Calculated properties

Compound, Space group, System, Theory, Result
LaCl3(10-10), -, "top La atom (originally bonded to 8 Cl) carrying 1 OH (the surface has 1 Cl fewer), 1.96 nm² cell", r2SCAN+rVV10, Bader charge of the La atom 2.16 e; total Bader charge on the ligands -0.72 e; outward displacement of the La atom -0.21 angstrom; minimum La-surface bond length 2.83 angstrom; number of bonds still linking the La atom to the surface 7
triclinic ordered GeSe0.25S0.75, P-1, "La_Ge, ordered alloy, Wyckoff position 2i, coordinated by 3 S at an average distance of 2.44 Å", r2SCAN+rVV10, QTAIM charge of the La atom with the defect in the +1 charge state 1.86 e